Computed values

alpha-mercury(II) iodide, nanosheet, 1-layer slab by r2SCAN+D3(BJ) → energy of cleavage 0.20 J/m²
rhombohedral molybdenum(IV) sulfide, nanosheet, 3 monolayers by PET-MAD-S 1.6+D3(BJ) (machine-learned potential) → energy of cleavage 0.49 J/m²
MgZnCl4 (C2/m, No. 12), nanosheet, 2 monolayers by PET-OMAD-S+D3(BJ) (machine-learned potential) → energy of cleavage 0.30 J/m²
TaNbSe2Te2 (Cm, No. 8), nanosheet, 1-layer slab by PBE+D3(BJ) → energy of cleavage 0.62 J/m²